r²SCAN predicts that Zr9O10 in C2, #5 has a volume of 12.5 Å³/atom.

r²SCAN gives Fe3Mn2Si in P4/nmm, #129 a volume of 11.9 Å³/atom.

r²SCAN predicts that Ru4YSi2 in P42/mnm, #136 has a volume of 15.3 Å³/atom.

r²SCAN predicts that BiInHf2O8 in P2 has a volume of 12.7 Å³/atom.

r²SCAN gives Zn5Si2O8(O2) in C2221 a volume of 12.3 Å³/atom.

GGA-PBEsol predicts that Al2IrMg2 in P4/nmm, #129 has a volume of 20.7 Å³/atom.

r²SCAN predicts that CaGeN2 in I-42d, #122 has a volume of 13.1 Å³/atom.

r²SCAN predicts that Ta2Hf3C4 in P-3m1, #164 has a volume of 12.9 Å³/atom.